Computed values

Co(0001): cyclo[CH<sub>2</sub>CH<sub>2</sub>CH<sub>2</sub>CH<sub>2</sub>CH]* → cyclo[CH<sub>2</sub>CH<sub>2</sub>CH<sub>2</sub>CHCH]* + H* / optB88-vdW//rev-vdW-DF2 (remark: the same calculation in rev-vdW-DF2 missed its lab check) / E<sub>TS</sub> − E<sub>IS</sub>, with the adsorbed reactant as initial state 0.17 eV
elementary step cyclo[CH<sub>2</sub>CH<sub>2</sub>CH<sub>2</sub>CH<sub>2</sub>CH<sub>2</sub>CH<sub>2</sub>]_ads → cyclo[CH<sub>2</sub>CH<sub>2</sub>CH<sub>2</sub>CH<sub>2</sub>CH<sub>2</sub>CH]_ads + H_ads at the Al-terminated Al<sub>3</sub>Ti(110) surface / optB88-vdW//rev-vdW-DF2 (remark: the same calculation in rev-vdW-DF2 missed its lab check) / E<sub>TS</sub> − E<sub>IS</sub>, with the adsorbed reactant as initial state 1.69 eV / TS energy vs. gas-phase reactant 1.19 eV
surface reaction CH<sub>3</sub>(a) → CH<sub>2</sub>(a) + H(a) on Rh(111) with CH<sub>3</sub> preadsorbed at 6.0 nm⁻², 1.01 nm² cell / optB88-vdW//rev-vdW-DF2 (remark: the same calculation in rev-vdW-DF2 missed its lab check on clean surfaces' barriers; the search may have missed a lower arrangement of the layer) / E<sub>TS</sub> − E<sub>IS</sub>, with the adsorbed reactant as initial state 0.27 eV / reverse activation barrier from the separately adsorbed products 0.53 eV / difference in gas-referenced transition-state energy between the covered and clean surfaces (covered − clean) -0.05 eV
dissociation of adsorbed SiHCl into adsorbed SiH and Cl on Mo(321) / optB88-vdW//rev-vdW-DF2 (remark: the same calculation in rev-vdW-DF2 missed its lab check) / E<sub>TS</sub> − E<sub>IS</sub>, with the adsorbed reactant as initial state 0.11 eV
decomposition of *RuH<sub>2</sub>(PF<sub>3</sub>)<sub>4</sub> to *RuH<sub>2</sub>(PF<sub>3</sub>)<sub>3</sub> and *PF<sub>3</sub> on CO-modified Ru(0001) (CO coverage 5.7 nm⁻²), 1.59 nm² cell / r2SCAN+rVV10//rev-vdW-DF2 (remark: the same calculation in rev-vdW-DF2 missed its lab check on clean surfaces' barriers; it may split as it lands; further bonds break past the saddle) / E<sub>TS</sub> − E<sub>IS</sub>, with the adsorbed reactant as initial state 0.03 eV
CH<sub>3</sub>CH<sub>2</sub>CH<sub>3</sub>(a) → CH<sub>3</sub>CH<sub>2</sub>CH<sub>2</sub>(a) + H(a) on NiSi(111)-Ni/Si / rev-vdW-DF2 (remark: this method missed its lab check) / E<sub>TS</sub> − E<sub>IS</sub>, with the adsorbed reactant as initial state 1.17 eV / TS energy vs. gas-phase reactant 0.83 eV
the reaction Al(CH2CHCH2)(N(CH3)2)2* → Al(CH2CHCH2)(N(CH3)2)* + N(CH3)2* on Al/Co-terminated CoAl(110) / r2SCAN+rVV10//rev-vdW-DF2 (remark: the same calculation in rev-vdW-DF2 missed its lab check; the program warned about an electronic state; the slab's lower magnetic state isn't used) / E<sub>TS</sub> − E<sub>IS</sub>, with the adsorbed reactant as initial state 0.30 eV
cleavage of fluorine from surface-bound SiCl<sub>3</sub>F, with SiCl<sub>3</sub> and F both staying adsorbed, on Mo<sub>3</sub>Si(110) terminated by silicon / optB88-vdW//rev-vdW-DF2 (remark: the same calculation in rev-vdW-DF2 missed its lab check; DFT didn't follow the whole path) / E<sub>TS</sub> − E<sub>IS</sub>, with the adsorbed reactant as initial state 0.48 eV / TS energy vs. gas-phase reactant -0.03 eV
cleavage of hydrogen from surface-bound C<sub>2</sub>H<sub>5</sub>, with CH<sub>3</sub>CH and H both staying adsorbed, on NbSi<sub>2</sub>(10-12) terminated by silicon / r2SCAN+rVV10//rev-vdW-DF2 (remark: the same calculation in rev-vdW-DF2 missed its lab check) / E<sub>TS</sub> − E<sub>IS</sub>, with the adsorbed reactant as initial state 0.82 eV
AlH(CH<sub>3</sub>)<sub>2</sub>Cl(a) → Al(CH<sub>3</sub>)<sub>2</sub>Cl(a) + H(a) on RhAl(110)-Al/Rh / rev-vdW-DF2 (remark: this method missed its lab check; a bond is so stretched that an adsorbate may be little more than its pieces) / E<sub>TS</sub> − E<sub>IS</sub>, with the adsorbed reactant as initial state 0.01 eV
reaction Co(CO)* → Co* + CO* on Co/Si-terminated CoSi(100) precovered with 13.7 Si per nm², 1.17 nm² cell / rev-vdW-DF2 (remark: this method missed its lab check on clean surfaces' barriers; the barrier may be too high, as the path starts above the reactants' lowest state; the saddle has no imaginary mode on a rigid slab) / E<sub>TS</sub> − E<sub>IS</sub>, with the adsorbed reactant as initial state 1.52 eV
SiH<sub>3</sub>I* → SiH<sub>3</sub>* + I* on C49 TiSi<sub>2</sub>(021) (Si-terminated, a < c < b setting) / RPBE//rev-vdW-DF2 (remark: it probably has a faster way to split; the saddle is mainly another motion than the bond's breaking; further bonds break past the saddle; the reactant is unbound in this method, so this means little) / E<sub>TS</sub> − E<sub>IS</sub>, with the adsorbed reactant as initial state 0.03 eV